Computed values

compound  symmetry  case  method  remark  substitution energy [eV]
Al6AsP2Sb3  Cm  Sn substituting for As, 1 in 4  r²SCAN  doubtful: it includes the strain energy of another functional's geometry  1.9
Al2CS  R3m, #160  N(C) defect, substitution level 1/7  DFT-LDA  doubtful: it includes the strain energy of another functional's geometry  -2.6
HfTiSi4  F222  Ta substituting for Hf, 1 in 6  GGA-PBEsol  doubtful: it includes the strain energy of another functional's geometry  -0.1
AlGaNP  R3m, #160  Si(P) defect, substitution level 1/7  PET-OMat-S (machine-learned potential)  -  2.2
SrGa2  P6/mmm  Ta substituting for Sr, 1 in 8  GGA-PBE  doubtful: it includes the strain energy of another functional's geometry  3.9
CdI2-type HfSe2  -  N(Se) defect, substitution level 1/18  rev-vdW-DF2  doubtful: it includes the strain energy of another functional's geometry  0.1
MoN  P63/mmc, #194  W(Mo) defect (site 2 of 2), substitution level 1/16  WC  doubtful: it includes the strain energy of another functional's geometry  0.5
InAl3O6  R3, #146  Sn(In) defect, substitution level 1/4  SevenNet-0 (machine-learned potential)  -  0.9
Au3CuNi2Sn2  Amm2, #38  Ag(Cu) defect, substitution level 1/4  MACE-MPA-0 (machine-learned potential)  doubtful: it relaxed to a cell whose proportions differ from the given one's by over 8%  0.3
RuNiSi2  P4/mmm, #123  Ir(Ru) defect, substitution level 1/8  GGA-PBEsol  -  0.4
Ba2SnTiO6  Fm-3m  Hf substituting for Sn, 1 in 4  GGA-PBEsol  -  -5.8
TiO2 (anatase)  -  N(O) defect, biaxial ε∥ = +2.4% on (001), doping level 1/20  BLYP  doubtful: it includes the strain energy of another functional's geometry  4.7